Computed values

ScTi2InC (P4/mmm) / DFT-LDA / N(E) within ~0.4 eV of EF: 0.700 states/eV per atom
Al2Ga3InSb6 (C2), neutral Sb-on-Ga antisite defect (SbGa) (site 1 of 3), 36-atom cell, chemical potentials of the pure elements / r2SCAN+SOC (remark: doubtful: it includes the strain energy of another functional's geometry) / formation energy: 1.9 eV
Zn4Hg2SeTe5 (Cm), Al substituting for Hg (AlHg) (next to 2 Se and 2 Te), 1 of 6 replaced / HSE / calculated largest eigenvalue gap in the neighborhood of the Fermi level: 1.076 eV / calculated occupied-unoccupied gap: 0.000 eV
WLi3O3F3 (R3) / GGA-PBEsol / polycrystalline shear modulus in the Voigt-Reuss-Hill approximation: 35.22 GPa / isotropic Young's modulus in the Voigt–Reuss–Hill (VRH) scheme: 89.44 GPa / second-order elastic constant C11: 120.3 GPa / second-order elastic constant C12: 41.55 GPa / second-order elastic constant C13: 33.07 GPa / second-order elastic constant C33: 126.8 GPa
BaCuBiSe3 (P21/m), (010) surface, 10.4 Å film / HSEsol / calculated VBM–CBM gap: 1.6 eV
Al3CoRh2 (P4/mmm), neutral Rh-on-Co antisite defect (RhCo), 24-atom cell, chemical potentials of the pure elements / GGA-PBEsol / formation energy: -0.9 eV
Sn2In3Mg (Cmmm), (010) face, 21.4 Å thick layer / r²SCAN (remark: doubtful) / N(E) within ~0.2 eV of EF: 0.390 states/eV per atom
Mg2Ca6Sr (P4/mmm), Y substituting for Ca (YCa) (site 2 of 3), 1 of 24 replaced / optPBE-vdW (remark: doubtful: it includes the strain energy of another functional's geometry) / substitution energy E_sub: 0.4 eV